Simulation summary

bulk diffusion of Au in Rh | r2SCAN (remark: this method missed its lab check) | migration barrier of the Au_Rh–V_Rh complex 1.88 eV